Computed values

## ordered FeSe₀.₅Te₀.₅ (Pmmn)
MACE-MPA-0 (machine-learned potential) results
remark: without LO-TO splitting
top optical phonon: 184 cm⁻¹

## B₃InP₂Sb₂(11-20) surface (R3m), film thickness 9.3 Å
PET-OMat-S (machine-learned potential) results
surface energy: 0.58 J/m²

## orthorhombic lutetium chromite
PBEsol results
remark: not the ground state
energy of formation: -2.82 eV per atom

## CNNbTi (I-4m2)
PBE results
density of states within about 0.4 eV of the Fermi level: 0.351 states/eV per atom